Computed values

LaZrNi8B2 (P6/mmm), neutral La-on-Ni antisite (6-fold site), 36-atom cell, from the pure elements; rMS-RPBEl (remark: doubtful: it includes the strain energy of another functional's geometry); formation energy 1.44 eV